## CaPd2As2 (I4/mmm)
MS2 results
density of states within about 0.4 eV of the Fermi level: 0.401 states/eV per atom

## ThRhAl (P31m), neutral B interstitial, 27-atom cell
GGA-PBEsol results
density of states within about 0.4 eV of the Fermi level: 0.623 states/eV per atom